Calculated properties

a single Co adatom on Co(0001) with 25% of the surface-layer atoms replaced by Ru was studied in transition-state theory on RPBE (remark: not checked against measurements; the added element's arrangement is assumed), where its single-path hopping rate in the most favourable direction at 25 °C equals 930000 s⁻¹, its single-path hopping rate in the most favourable direction at 100 °C equals 1.9e+07 s⁻¹, its single-path hopping rate in the most favourable direction at 250 °C equals 5.7e+08 s⁻¹ and its single-path hopping rate in the most favourable direction at 400 °C equals 3.8e+09 s⁻¹.
Within transition-state theory on PBEsol, the Mo monomer on Ru(0001) with a quarter of the first-layer atoms replaced by In (remark: not checked against measurements; the added element's arrangement is assumed) is found to have a single-path hopping rate in the most favourable direction at 25 °C of 4.6e-24 s⁻¹, a single-path hopping rate in the most favourable direction at 100 °C of 7.6e-17 s⁻¹, a single-path hopping rate in the most favourable direction at 250 °C of 1.3e-08 s⁻¹ and a single-path hopping rate in the most favourable direction at 400 °C of 0.00046 s⁻¹.
Within transition-state theory on RPBE with PBEsol's prefactor, a single Ni atom adsorbed on a two-monolayer pseudomorphic Ni film on Cu(100) (remark: not checked against measurements; the added element's arrangement is assumed) is found to have a single-path hopping rate in the most favourable direction at 25 °C of 3.0 s⁻¹, a single-path hopping rate in the most favourable direction at 100 °C of 810 s⁻¹, a single-path hopping rate in the most favourable direction at 250 °C of 470000 s⁻¹ and a single-path hopping rate in the most favourable direction at 400 °C of 1.6e+07 s⁻¹.
Ru_1 on Rh(110) was studied in transition-state theory on r2SCAN+rVV10 with PBEsol's prefactor (remark: this method missed its lab check on barriers; functionals disagree on its spin; the slab's magnetism may be an artefact), where its single-path hopping rate in the most favourable direction at 25 °C equals 18 s⁻¹, its single-path hopping rate in the most favourable direction at 100 °C equals 2700 s⁻¹, its single-path hopping rate in the most favourable direction at 250 °C equals 840000 s⁻¹ and its single-path hopping rate in the most favourable direction at 400 °C equals 2e+07 s⁻¹.
Cu_1 on Pt(111) was studied in transition-state theory on RPBE with r2SCAN+rVV10's prefactor (remark: the same calculation in r2SCAN+rVV10 missed its lab check on barriers), where its single-path hopping rate in the most favourable direction at 25 °C equals 4.2e+09 s⁻¹, its single-path hopping rate in the most favourable direction at 100 °C equals 1.5e+10 s⁻¹ and its single-path hopping rate in the most favourable direction at 250 °C equals 6.6e+10 s⁻¹.
Within transition-state theory on RPBE with r2SCAN+rVV10's prefactor, a single Al adatom on Mo(110) (remark: the same calculation in r2SCAN+rVV10 missed its lab check on barriers) is found to have a single-path hopping rate in the most favourable direction at 25 °C of 140000 s⁻¹, a single-path hopping rate in the most favourable direction at 100 °C of 4.4e+06 s⁻¹, a single-path hopping rate in the most favourable direction at 250 °C of 2.3e+08 s⁻¹ and a single-path hopping rate in the most favourable direction at 400 °C of 2.1e+09 s⁻¹.
Within transition-state theory on r2SCAN+rVV10, a single Ag adatom on one layer of pseudomorphic Ag on W(110) (remark: not checked against measurements; the clean slab's structure differs between functionals; the added element's arrangement is assumed) is found to have a single-path hopping rate in the most favourable direction at 25 °C of 1.5e+08 s⁻¹, a single-path hopping rate in the most favourable direction at 100 °C of 9.7e+08 s⁻¹, a single-path hopping rate in the most favourable direction at 250 °C of 7.9e+09 s⁻¹ and a single-path hopping rate in the most favourable direction at 400 °C of 2.5e+10 s⁻¹.
Within transition-state theory on RPBE with PBEsol's prefactor, a single Mo atom adsorbed on Ti(0001) at a biaxial strain of −1.5% (remark: not checked against measurements; functionals disagree on its spin; only a scale, as the barrier is under 3 kT) is found to have a single-path hopping rate in the most favourable direction at 250 °C of 8.8e+10 s⁻¹ and a single-path hopping rate in the most favourable direction at 400 °C of 1.7e+11 s⁻¹.
an Hf adatom on Hf(0001) was studied in transition-state theory on PBEsol (remark: the same calculation in r2SCAN+rVV10 missed its lab check on barriers; only a scale, as the barrier is under 3 kT), where its single-path hopping rate in the most favourable direction at 25 °C equals 1.2e+11 s⁻¹, its single-path hopping rate in the most favourable direction at 100 °C equals 1.8e+11 s⁻¹, its single-path hopping rate in the most favourable direction at 250 °C equals 3e+11 s⁻¹ and its single-path hopping rate in the most favourable direction at 400 °C equals 4e+11 s⁻¹.
a single Ti adatom on 1 ML pseudomorphic Ti/Ta(110) was studied in transition-state theory on PBEsol (remark: not checked against measurements; functionals disagree on its spin; the added element's arrangement is assumed), where its single-path hopping rate in the most favourable direction at 25 °C equals 1.9e+10 s⁻¹ and its single-path hopping rate in the most favourable direction at 100 °C equals 5.2e+10 s⁻¹.
C_1 on Al(111) was studied in transition-state theory on RPBE (remark: the same calculation in r2SCAN+rVV10 missed its lab check on barriers; the prefactor is assumed, and may be tenfold off), where its single-path hopping rate in the most favourable direction at 25 °C equals 3000 s⁻¹, its single-path hopping rate in the most favourable direction at 100 °C equals 280000 s⁻¹, its single-path hopping rate in the most favourable direction at 250 °C equals 5.4e+07 s⁻¹ and its single-path hopping rate in the most favourable direction at 400 °C equals 1.1e+09 s⁻¹.
a single Al adatom on uncoated RuAl(110) was studied in transition-state theory on RPBE with rev-vdW-DF2's prefactor (remark: the same calculation in r2SCAN+rVV10 missed its lab check on barriers), where its single-path hopping rate in the most favourable direction at 25 °C equals 12 s⁻¹, its single-path hopping rate in the most favourable direction at 100 °C equals 3200 s⁻¹, its single-path hopping rate in the most favourable direction at 250 °C equals 1.9e+06 s⁻¹ and its single-path hopping rate in the most favourable direction at 400 °C equals 6.6e+07 s⁻¹.